First-principles data

substrate-free HfO2 film with a thickness of 16 cation layers, cut parallel to the (110) plane of the polar Pca21 crystal, without surface passivation, polar axis along [001] by r²SCAN+rVV10 (remark: not checked against measurements) -> mean cation–O bond length for 2-coordinate O at the surface 2.00 angstrom, average Bader charge of 2-fold coordinated surface O -1.26 e, mean cation–O bond length for 3-coordinate O at the surface 2.10 angstrom, average Bader charge of 3-fold coordinated surface O -1.31 e
gas-phase dissociative electron attachment e⁻ + SnMe3F → SnMe3⁻ + F by B2GP-PLYP-D3(BJ)//ωB97X-D3(BJ) (remark: not checked against measurements) -> thermochemical threshold Eth(0 K) 3.74 eV
brookite TiO2 with 2 Er for Ti and 1 O vacancy in 16 formula units, lowest arrangement found, stress-free, space group P1 by HSE06 on r²SCAN+rVV10 geometries (remark: not checked against measurements; the brookite cell's phonons weren't tested; 4f levels left out) -> theoretical band gap 4.2 eV
metal-insulator-metal stack of monoclinic (010) HfO2 with (001) TiN electrodes, Hf atom (bonded to 5 O at 2.06 to 2.28 Å, 1 F at 2.10 Å and 1 N at 2.45 Å; bonded to the added F; 2.6 Å into the monoclinic HfO2(010) from the electrode's outer plane) at F on O's site (2.1 Å into the monoclinic HfO2(010) from the electrode's outer plane) in a stack by r²SCAN ΔSCF (remark: atoms' shifts narrowly missed their lab check; one small model of the interface; the stack has a lower, rebuilt form; includes a wider rearrangement of the stack; atoms move off their sites; without the defect, a final state screened by an electron from the metal, up to 1 eV under the poorly screened one; a final state screened by an electron from the metal, up to 1 eV under the poorly screened one; the frozen core made Hf's shifts 21% too large in test molecules) -> Hf 4f BE shift vs. the same atom without the defect 0.41 eV
monoclinic (P21/c) ZrO2 with Ga on 6.25% of the cation sites and V on 6.25% of the cation sites, stress-free, one quasi-random Zr28Ga2V2O64 cell by PBEsol (remark: not checked against measurements) -> mean high-frequency relative permittivity 5.49
gaseous GeCl4(PMe3)⁻, doublet, anion of: tetrachloro(trimethylphosphine)germanium by ωB97X-D3(BJ) -> highest Hirshfeld atomic spin density on any Cl atom 0.15, Hirshfeld-integrated spin density ρs on the PMe3 group 0.15
single gas-phase pair of neutral C and Cd atoms, lowest state found, E_int/Vnn, with Vnn the nuclear repulsion energy by scalar-relativistic r²SCAN (remark: not checked against measurements) -> ratio of the interatomic potential to the unscreened nuclear Coulomb repulsion at 1.6 Å 0.000665, ratio of the interatomic potential to the unscreened nuclear Coulomb repulsion at 1.8 Å -0.000163, ratio of the interatomic potential to the unscreened nuclear Coulomb repulsion at 2 Å -0.000531
alpha-Al2O3 (R-3c), C on Al's site next to interstitial O, charge +2, spin 1/2, about C1 symmetry, nucleus: O with 1 O at 1.40 Å and 3 Al at 1.93 to 2.09 Å, 3.22 Å from the atom with the most spin by PBEsol on HSE06 geometries -> isotropic ¹⁷O hyperfine constant A_iso -6.10 MHz, uniaxial hyperfine constant b of the oxygen-17 nucleus (A∥ = a + 2b) -9.19 MHz, ¹⁷O quadrupole coupling constant -17.1 MHz, spin density integrated over the atom's Voronoi cell 0.039 electrons
interstitial metal atom, Sb, in organosilicate low-k dielectric (SiCOH) with [CH3]/[Si] = 2/3, q = 0, ensemble mean over amorphous models, lowest-energy site in each by PBEsol on r²SCAN geometries (remark: not checked against measurements; the glass is a bond-switching model) -> solution energy referenced to bulk Sb 2.36 eV, insertion energy relative to an isolated Sb atom -0.74 eV
clean (111) surface of iridium, surface Ir atom (bonded to 9 Ir, and to Cl and Zr of the adsorbate; 0.1 Å above the adsorbate-free surface's top heavy atom) beside intact adsorbed ZrCl4, surface coverage 0.98 nm⁻² by r²SCAN ΔSCF on r²SCAN+rVV10 geometries (remark: its lab check passed, but had no case like this) -> Ir 4f7/2 BE (vs. EF, one-point calibration to experiment) 60.52 eV, Ir 4f7/2 CLS relative to the substrate component -0.29 eV, initial-state term of ΔEB(Ir 4f7/2) relative to the substrate line -0.33 eV, final-state relaxation term in BE(Ir 4f7/2) − BE(substrate Ir 4f7/2) 0.04 eV
bare (110) surface of rutile TiO2, etch step CH3Cl(g) → CH3 (on 1 O) + Cl (on 1 Ti) (CH3Cl breaking its C-Cl bond), 1.15 nm² surface cell by ωB97M-V//r²SCAN+rVV10 (remark: not checked against measurements; sensitive to the slab's thickness) -> E_ads of the reactant prior to reaction (more negative = stronger binding) -0.71 eV, product energy with respect to the separated reactants -1.39 eV
zinc-blende InAs (F-43m), O on As's site, charge +1, no free-carrier scattering by r²SCAN + T-matrix and Boltzmann transport (remark: this method missed its lab check on dopants that give free carriers; the defect's scattering is probably a little low; the host's gap nearly or wholly closes in this functional; rough, as an atom is too loosely held to be harmonic) -> defect density threshold for 10% suppression of κph at room temperature 1.4e+18 cm⁻³, defect density threshold for 50% suppression of κph at room temperature 3.5e+19 cm⁻³
gas-phase formation of Cl⁻ and GaCl2(OH2) from the loosely held adduct GaCl3(OH2)⁻ by ωB97M-V//ωB97X-D3(BJ) (remark: not checked against measurements) -> energy of dissociation at 0 K 2.23 eV
single Ag atom on freestanding monolayer 1H-MoS2 with a top-and-bottom S pair both substituted by O, adsorbed state, 81-atom supercell of the sheet by r²SCAN+rVV10 -> top filled electronic level, measured from the vacuum level on the side where the atom sits -4.51 eV, lowest unoccupied molecular orbital (LUMO) energy with respect to the vacuum on the atom's side of the sheet -4.32 eV
H-covered 4H-SiC(000-1) with bilayer steps, band of the bend of SiH bonded to three C (2 modes per cell) at the reacting site before the step SiH2(g) + H* → SiH3* (at a surface Si atom at a step's edge; with very narrow terraces), 2.6 nm² cell by rev-vdW-DF2 (remark: not checked against measurements; less sure, as it couples to atoms that were held) -> IR intensity per cell with the field normal to the surface 18 km/mol
H-terminated Si(100)-(2×1), one H per dimer atom, etch step (*Si)2(*SiH)SiF + H2O2(g) → (*Si)(*SiH)SiF(OH) + *Si(OH) (H2O2 breaking the Si-Si back bond), 1.18 nm² surface cell by r²SCAN+rVV10 (remark: not checked against measurements) -> E_ads of the reactant prior to reaction (more negative = stronger binding) -0.40 eV, product energy with respect to the separated reactants -4.61 eV
model SiOCH: methylated a-SiO2, 2.8 Si-CH3 nm⁻², 1.4 OH nm⁻², butylamine adsorbed, supercell area 1.45 nm², p_gas = 10 Pa by transition-state theory on r²SCAN+rVV10 (remark: not checked against measurements; one patch of a glass that a learned potential made; the slab may have a lower form) -> log10 of the fractional coverage of physisorbed or chemisorbed intact molecules in equilibrium with the gas at 250 °C, not counting reactions -4.4
Cd-doped monoclinic ZrO2 (P21/c) with Cd on 9.38% of cation sites and charge-compensating vacancies on 4.69% of O sites, stress-free, Zr29Cd3O61 SQS supercell, one configuration by PBEsol (remark: not checked against measurements) -> shortest pseudocubic lattice parameter 5.159 angstrom, intermediate edge length of the pseudocubic cell 5.181 angstrom, longest pseudocubic lattice parameter 5.313 angstrom
substitutional Al on the Sc site at the Σ5 (210)[001] symmetric tilt grain boundary in L1₂-ordered Al3Sc, antisite coverage of 1 atom per 1.12 nm² by RPBE (remark: not checked against measurements; the antisite atom relaxes over 1 Å off that site) -> ΔE_seg for the lowest-energy segregation site, bulk Al3Sc substitutional reference (negative = attractive) -0.34 eV
single Ru adatom on Co(0001) with Ni in a quarter of its top layer by r²SCAN+rVV10 (remark: this method missed its lab check on metal adatoms; the added element's arrangement is assumed) -> adsorption energy relative to the free atom (negative = bound) -4.765 eV
layered hexagonal (held flat) AlN with Sc on 50% of the cation sites, clamped to the wurtzite phase's (0001) plane at -1% biaxial strain, one quasi-random Al24Sc24N48 cell by r2SCAN (remark: not checked against measurements) -> energy relative to the wurtzite film 151.6 meV per formula unit
gas-phase dissociative electron attachment e⁻ + SnF4(SMe2) → SnF3(SMe2)⁻ (as loosely held pieces) + F by B2GP-PLYP-D3(BJ)//ωB97X-D3(BJ) (remark: not checked against measurements) -> thermochemical threshold Eth(0 K) 0.93 eV
single gas-phase pair of neutral H and Cu atoms, lowest-energy state found, with respect to the isolated atoms by scalar-relativistic ωB97M-V (remark: not checked against measurements) -> interatomic potential energy U(r) at r = 0.6 Å 30.03 eV, interatomic potential energy U(r) at r = 0.7 Å 16.05 eV, interatomic potential energy U(r) at r = 0.8 Å 8.093 eV, interatomic potential energy U(r) at r = 0.9 Å 3.354 eV, interatomic potential energy U(r) at r = 1 Å 0.496 eV, interatomic potential energy U(r) at r = 1.1 Å -1.205 eV
beta-trisilicon tetranitride, H interstitial (H_i), S = 1/2 center with charge 0 and symmetry close to C_3h by HSE06 (remark: this charge is never the stable one) -> spin population summed over all H atoms 0.81 electrons, spin population summed over all N atoms 0.19 electrons, spin population summed over all Si atoms 0.00 electrons
reaction Ni(CH2CHCH2)Cp(g) + 3 SiH2I2(g) → NiSi2(s) + CpH(g) + CH3CHCH2(g) + SiI2(g) + 4 HI(g) by RPBE//rev-vdW-DF2 (remark: this method missed its lab check, putting depositions too far uphill) -> ΔE_elec of reaction 1.60 eV, thermodynamic driving force as ΔG of reaction at 200 °C, each gas at 1 bar -0.39 eV, thermodynamic driving force as ΔG of reaction at 300 °C, each gas at 1 bar -0.79 eV, thermodynamic driving force as ΔG of reaction at 400 °C, each gas at 1 bar -1.18 eV
dissociative (e,2e) reaction of gas-phase CHF2CHF leading to neutral C2HF3 and the H⁺ ion, parent molecule: 1,2,2-trifluoroethyl radical by ωB97M-V//ωB97X-D3(BJ) (remark: not checked against measurements) -> thermochemical threshold Eth(0 K) 15.27 eV
Si–C bond cleavage by aqueous OH⁻ in the low-k organosilicate cluster model Si(CH3)3-CH3, 3 additional explicit water molecules, 1 M etchant, direct pathway without adduct formation by PBE0-D3(BJ)/SMD//B3LYP-D4 (remark: this method missed its lab check; the change with temperature is unreliable; B3LYP-D4 and ωB97M-V disagree, so the saddle may be misplaced) -> per-bond log10 TST rate (rate in s⁻¹) for 1 M etchant at T = 80 °C -15.8
hexagonal Ir3ScB4 (P63/m), cell and coordinates from the r²SCAN meta-GGA by PBEsol -> ⟨vF⟩ 4.22 ×10⁵ m/s
an isolated pair of neutral Ga and Mo atoms, lowest electronic state found by scalar-relativistic r²SCAN -> HOMO eigenvalue at an interatomic distance of 1.3 Å -4.27 eV, HOMO eigenvalue at an interatomic distance of 1.4 Å -4.38 eV, HOMO eigenvalue at an interatomic distance of 1.5 Å -4.52 eV, HOMO eigenvalue at an interatomic distance of 1.6 Å -4.38 eV, HOMO eigenvalue at an interatomic distance of 1.8 Å -4.02 eV, HOMO eigenvalue at an interatomic distance of 2 Å -4.21 eV
reaction TiCl* + H* → Ti* + HCl* on Si-terminated C49-TiSi2(021) (axes a < c < b) by rev-vdW-DF2 -> Ti-Cl bond length in the transition state (breaking bond) 3.54 angstrom, d(Cl–H) at the transition state for the incipient bond 1.63 angstrom, absolute value of the transition-state imaginary frequency, frozen slab 840 cm⁻¹, net charge on the adsorbate at the saddle point (Bader partitioning) 0.54 e, ZPVE correction to the forward barrier height -0.10 eV
Ta adatom on the Si-terminated (211) surface of CuAl2-type Ta2Si, bulk-terminated surface by r2SCAN (remark: this method missed its lab check on pure metals' adatoms; its lowest form is Ta on Si's site plus Si adatom; may include the magnetism of the slab's underside; another, rearranged cut of this plane is lower; this ideal face wouldn't be stable in equilibrium) -> migration barrier along [-111] 1.50 eV, E_f + Em, diffusion ∥ [-111], stoichiometric, 300 °C 2.50 eV, migration energy in the [-111] direction referenced to the lowest metastable state on the path 0.59 eV, E‡ for migration parallel to [-111], relative to the unreconstructed defect configuration 1.03 eV, migration barrier perpendicular to [-111] 2.51 eV, effective diffusion barrier across [-111], formation energy plus migration barrier, stoichiometric crystal at 300 °C 3.52 eV
natively oxidised tungsten (modelled by amorphous WO3 with 4.1 OH per square nanometre) against amorphous HfO2 with 6.7 OH per square nanometre, initial uptake of tetrakis(dimethylamido)hafnium after the inhibitor butanethiol (100 Pa; a full layer wherever it stays), precursor partial pressure 10 Pa by transition-state theory on optB88-vdW//r²SCAN+rVV10 (no better than guessing on published processes) (remark: r2SCAN+rVV10 missed its lab check on sticking probabilities; first steps on ideal surfaces, not a film's selectivity; one patch of a glass that a learned potential made; the limits are for a further step that takes 1 s or no time; this approach missed its lab check on selectivity; uptake on HfO2 may be too low; uptake on oxidised W is rough) -> lower-bound log₁₀ uptake-rate ratio, oxidised W/HfO2, at 150 °C 0.0, lower-bound log₁₀ uptake-rate ratio, oxidised W/HfO2, at 250 °C 0.0, lower-bound log₁₀ uptake-rate ratio, oxidised W/HfO2, at 350 °C 0.0, upper limit of the common logarithm of the ratio of the uptake rate on oxidized tungsten to that on HfO2 at 150 °C 3.3, upper limit of the common logarithm of the ratio of the uptake rate on oxidized tungsten to that on HfO2 at 250 °C 4.9, upper limit of the common logarithm of the ratio of the uptake rate on oxidized tungsten to that on HfO2 at 350 °C 5.9